Calculated properties

DFT-HSE06 run on P on Cl's site in free-standing monolayer BiOCl (remark: such values missed their lab check) finished: E(2+/2−) - E_VBM = 2.54 eV, E_CBM - E(2+/2−) = 1.23 eV, (+2/-2) transition level referenced to vacuum = -5.64 eV
HISS run on monoclinic ZrO2, C atom occupying an O lattice site, on the O site with 3 Zr neighbours at a mean 2.09 Å, net spin 2 μB at charge +2 and 1 μB at charge +1, in a metastable form at charge +2 (remark: one charge is never the lowest (negative U); this method missed its lab check) finished: E(2+/1+) - E_VBM = 3.40 eV, E_CBM - E(2+/1+) = 2.73 eV
HISS run on hexagonal La2O3, C atom occupying a La lattice site, net spin 2 μB at charge +3 and 1 μB at charge +2 (remark: the same atoms are lower as another defect; the host itself traps this carrier about as well; this method missed its lab check) finished: E(3+/2+) - E_VBM = 1.04 eV, E_CBM - E(3+/2+) = 4.86 eV
DD-r²SCAN run on 3C-SiC, Al atom occupying a Si lattice site paired with a C-on-Si antisite, in its lowest form at each charge (remark: not checked against measurements) finished: acceptor ionization energy (0/1−) = 0.63 eV, pressure coefficient of the (0/-1) transition level relative to the valence band maximum = 0 meV/GPa, pressure coefficient of EC − ε(0/-1) = -2 meV/GPa
DD-r²SCAN run on copper oxide (Cu2O) (space group Pn-3m), Mg atom occupying a Cu lattice site, net spin 1 μB at charge 0 and 0 μB at charge -1, in a metastable form at charge -1 (remark: it has rearranged away from the named sites) finished: acceptor ionization energy (0/1−) = 2.10 eV, E_CBM - E(0/1−) = 0.05 eV
DFT-r2SCAN run on interstitial O in amorphous Ga-Zn oxide (Ga:Zn = 1:5), at a site where it rests at charge 0 as a peroxide ion, with O bonded to Zn at 2.02 Å, Zn at 2.03 Å, Zn at 2.10 Å, and O bonded to Zn at 1.96 Å, Zn at 2.16 Å (remark: a learned potential made the glass; not checked against measurements, and a related check on crystals missed; one site in one model; a lower form exists; includes a lasting rearrangement of the glass) finished: E(0/2−) - E_VBM = 0.36 eV
DD-r²SCAN run on rutile GeO2 (space group P42/mnm), Hg atom occupying a Ge lattice site, net spin 1 μB at charge +1 and 2 μB at charge 0 finished: E(1+/0) - E_VBM = 0.92 eV, donor ionization energy (1+/0) = 4.08 eV
DFT-r2SCAN run on monoclinic HfO2 (space group P21/c), Ba atom occupying a Hf lattice site paired with a W atom occupying a Hf lattice site, in its lowest form at each charge (remark: its two charges lie on unlike sites or axes; not checked against measurements) finished: acceptor ionization energy (0/1−) = 2.82 eV, pressure coefficient of the (0/-1) transition level relative to the valence band maximum = 26 meV/GPa, pressure coefficient of EC − ε(0/-1) = -21 meV/GPa